First-principles data

crystal & space group & functional & shear modulus [GPa] & Young's modulus [GPa] \\
\hline
CoRu3 & No. 194 & r²SCAN & 155 & 395 \\
TbS & No. 225 & r²SCAN & 48 & 125 \\